Simulation summary

When Zn on the Cu site in InCuSSe (space group I212121) (1 out of 8) is calculated with optB88-vdW, the theoretical occupied-unoccupied gap is 0.000 eV. When a (110) slab of Pt4CoFe3 (space group P4/mmm) (5.7 Å thin film) is calculated with r2SCAN, the near-Fermi-level density of states (DOS, window half-width ≈ 0.2 eV) is 0.667 states/eV per atom, the degree of spin polarisation around EF is -57.19 % and the largest single-site spin moment (m_max) is 3.504 Bohr magnetons. We ran r2SCAN on Ru2SrGe2 (space group Fddd) and found that its V/N is 21 Å^3/atom. When a thin (110)-oriented layer of CuNiY (with a thickness of about 9 Å, orientation given in the ordered crystal's own axes) is calculated with r2SCAN, the vacuum work function is 3.2 eV. When Au2MgSrGe2 (space group P-3m1) is calculated with r2SCAN+SOC, the near-Fermi-level density of states (DOS, window half-width ≈ 0.2 eV) is 0.334 states/eV per atom. When a neutral Pd vacancy in Ba3PdSn3 (space group P-1) (28-atom cell, from the pure elements) is calculated with PBEsol, the energy of formation is 1.6 eV. When a neutral missing S atom (site 4 of 4) in ZnCd4S4Te (space group Cm) (pure-element reservoirs, 30-atom supercell) is calculated with r2SCAN, the energy of formation is 3.4 eV. When a (11-20) slab of Cu4NiPtCo2 (space group P3m1) (3.8 Å thin film) is calculated with MACE-MPA-0 (machine-learned potential), the γ_surf is 1.8 J/m². We ran MACE-MPA-0 (machine-learned potential) on neutral antisite Co on the Al sublattice (next to 4 Al, 2 Co and 6 Nb) in AlCoNb (space group Amm2) (pure-element reservoirs, 36-atom supercell) and found that its energy of formation is 0.4 eV. When Bi3GaAl2Cs3H3 (space group R3) is calculated with SevenNet-l3i5 (machine-learned potential), the ΔHf is -0.3 eV atom⁻¹. We ran LDA on Ti2TlC (space group P63/mmc) and found that its near-Fermi-level density of states (DOS, window half-width ≈ 0.4 eV) is 0.390 states/eV per atom. When a (100) slab of Zn2BaSb2 (space group P4/nmm) (12.6 Å thin film) is calculated with HSE06, the theoretical band gap is 0.0 eV. We ran SOGGA on a neutral missing Hf atom in half-Heusler RuHfSb (supercell size: 24 atoms) and found that its near-Fermi-level density of states (DOS, window half-width ≈ 0.4 eV) is 0.819 states/eV per atom. We ran LAK on S on the N site (site 3 of 4) in Nb4Ta3C3N4 (space group P3m1) (dopant: S, 25%) and found that its near-Fermi-level density of states (DOS, window half-width ≈ 0.4 eV) is 0.389 states/eV per atom. We ran LDA on Pt on the W site in hexagonal WSi2 (space group P6222) (1 out of 9) (remark: doubtful: it includes the strain energy of another functional's geometry) and found that its energy of substitution is 2.1 eV. We ran HISS on the (100) surface of In2GaP2Sb (space group I-4m2) (4.2 Å film) and found that its theoretical smallest direct gap is 1.436 eV. When Be on the Ge site in chalcopyrite ZnGeP2 (1 out of 10) is calculated with r2SCAN, the a is 5.407 Å, the cell length c is 10.73 Å, the avg. dopant–NN distance (4 neighbors) is 2.182 Å and the relative change in volume per atom is -1.465 %. When a (11-20) slab of SnHgSe (space group P3m1) (8.3 Å thin film) is calculated with LDA, the electron affinity (EA) is 3.8 eV. When a (001) slab of NbYSi (space group P4/nmm) (15.4 Å thin film) is calculated with r2SCAN+SOC, the near-Fermi-level density of states (DOS, window half-width ≈ 0.2 eV) is 0.809 states/eV per atom. We ran HSE06 on a (010) slab of Ni6Pd2Fe (space group C2/m) (3.6 Å thin film) and found that its theoretical band gap is 0.0 eV. We ran PBEsol on neutral antisite Pd on the Hf sublattice (6-fold site) in In2ZnPdPt2Hf3 (space group Cm) (supercell size: 27 atoms) (remark: doubtful: it relaxed to a cell whose proportions differ from the given one's by over 8%) and found that its near-Fermi-level density of states (DOS, window half-width ≈ 0.4 eV) is 0.499 states/eV per atom. We ran r2SCAN on Pt on the Mg site in cubic MgO2 (dopant: Pt, 6.25%) (remark: doubtful: the cell's symmetry or starting geometry may have kept it from a lower structure) and found that its a is 4.862 Å, its avg. dopant–NN distance (6 neighbors) is 2.217 Å and its relative change in volume per atom is 1.763 %. When Cd on the In site in AlInSc2C (space group P4/mmm) (1 out of 6) is calculated with r2SCAN+SOC, the near-Fermi-level density of states (DOS, window half-width ≈ 0.4 eV) is 0.281 states/eV per atom. When the neutral Pb self-interstitial in Sn4PbTe5 (space group C2/m) (pure-element reservoirs, 30-atom supercell) is calculated with LDA (remark: doubtful: it includes the strain energy of another functional's geometry), the energy of formation is 1.2 eV.